Computed values

When a surface Rh atom (bonded to 9 Rh, and to C of the adsorbate; 0.1 Å above the adsorbate-free surface's top heavy atom) beside the adsorbed product of the step Me* → CH2* + H* (earlier: Me is adsorbed alone) on bare Rh(111) (coverage 1.01 per nm²) is calculated with PBEsol ΔSCF on r2SCAN+rVV10 geometries (remark: the product may have lower forms), the Rh 3d5/2 core-level binding energy relative to E_F (calibrated against one experimental peak) is 307.06 eV and the Rh 3d5/2 core-level shift with respect to the substrate line is -0.15 eV.